{"compound": "Ni6GaSi", "space_group": "P4/mmm", "system": "Co substituting for Ni (next to 4 Ga and 8 Ni), 1 in 24", "method": "MACE-MPA-0 (machine-learned potential)", "substitution energy [eV]": 0.4}
{"compound": "GeSi5N8", "space_group": "Pm", "system": "In substituting for Si (site 5 of 5), 1 in 15", "method": "GGA-PBE", "remark": "doubtful", "substitution energy [eV]": 5.5}
{"compound": "hexagonal NbMoS2Se2", "space_group": "P-6m2, hexagonal", "system": "substitutional Fe impurity at the Mo site (Fe_Mo), 1 out of 4", "method": "SevenNet-0 (machine-learned potential)", "remark": "doubtful: it includes the strain energy of another functional's geometry", "substitution energy [eV]": 2.0}
{"compound": "Sc6CdIn", "space_group": "P-6m2", "system": "Zr substituting for Sc (site 2 of 2), 1 in 18", "method": "r²SCAN", "substitution energy [eV]": 0.2}
{"compound": "aluminum nitride", "system": "substitutional Ge impurity at the Al site (Ge_Al), 1 out of 18", "method": "DFT-LDA", "substitution energy [eV]": 5.0}
{"compound": "hexagonal TaSiC2", "space_group": "P63mc, hexagonal", "system": "substitutional B impurity at the Si site (B_Si), 1 out of 8", "method": "DFT-LDA", "remark": "doubtful: it includes the strain energy of another functional's geometry", "substitution energy [eV]": 1.8}
{"compound": "Hf3CN2", "space_group": "P-3m1", "system": "S substituting for N, 1 in 8", "method": "r²SCAN", "remark": "doubtful", "substitution energy [eV]": 2.8}
{"compound": "orthorhombic PbSi2C3", "space_group": "Imm2, orthorhombic", "system": "substitutional P impurity at the Si site (P_Si), 1 out of 10", "method": "PBEsol+D3(BJ)", "remark": "doubtful: it includes the strain energy of another functional's geometry", "substitution energy [eV]": 1.4}